Simulation summary

PBEsol predicts that ZrZnGa (F-43m) has a density of 6.857 g/cm³, a mean distance to the nearest neighbour of 2.611 Å, a lattice constant a of 6.030 Å and a mean distance from the Zn site to its 8 nearest neighbours of 2.611 Å. PBEsol+D3(BJ) gives BaAgC2 (P4/mmm) a density of states within about 0.2 eV of the Fermi level of 0.959 states/eV per atom. r2SCAN gives Mg2CdO3 (C2/c) a density of 5.417 g/cm³, a mean distance to the nearest neighbour of 2.112 Å, a lattice constant a of 5.418 Å, a lattice constant b of 9.358 Å, a lattice constant c of 5.366 Å and a β of the conventional cell of 109.6 °. r2SCAN gives In2Ge2Ga2Te5Se (Amm2) a density of states within about 0.4 eV of the Fermi level of 0.360 states/eV per atom and a highest zone-centre vibration of the computed cell of 197.6 cm⁻¹. HSE06 gives YZr2NbO8 (I-4) a volume of 11.6 Å³ per atom. EAM (force field) predicts that Pt7Ag (Fm-3m) (fixed Pt7Ni cell) has a lowest optical phonon at the zone centre (negative if imaginary) of 77.85 cm⁻¹. HSE06 predicts that Na2ScSbS4 (P2/m) (on the lattice of Na2ScSbSe4) has a theoretical band gap of 2.08 eV. PBEsol+DMFT gives NbSe (P-6m2) a largest lasting moment of a d shell in the paramagnet of 0.152 μB, a largest instantaneous moment of a d shell of 1.753 μB and a mass enhancement of the quasiparticles of 1.143. rVV10 gives Hg2TiSe2S2 (Fmm2) a theoretical band gap of 0.68 eV. HSE06 gives In2GaAsBi2 (Cm) (remark: doubtful: it includes the strain energy of another functional's geometry) a formation energy of 0.04 eV per atom. r2SCAN predicts that In6NP4As (R3) (+2% biaxial strain in the (0001) plane) has a strain normal to the (0001) plane of -1.101 %. LDA gives W2IrPt (P4/mmm) a volume of 14.6 Å³ per atom. PBEsol predicts that Hf2NbV5S12 (P1) (ε_biax = +2.4% in the (001) plane) has an energy relative to the unstrained cell of 9.480 meV/atom and a mean in-plane stress, positive in tension of 3.207 GPa. r2SCAN-L gives BaAg2As2 (I4/mmm) a formation energy of -0.54 eV per atom. r2SCAN predicts that In3AlNSb3 (Amm2) (+1.5% shear strain between [010] and [001]) has a density of states within about 0.2 eV of the Fermi level of 0.208 states/eV per atom, an energy relative to the unstrained cell of 0.487 meV/atom and a shear stress of 0.382 GPa. PBEsol predicts that YZr2Cu (P4mm) has a resistivity at 300 K of 97.0 μΩ cm.